DFT results

Compound; Case; Theory; Remark; Ionization energy [eV]
Sb4S3SeTe2; 2D sheet, +2.4% uniaxial strain in its plane, at right angles to a shortest lattice vector; r2SCAN meta-GGA; doubtful; 5.29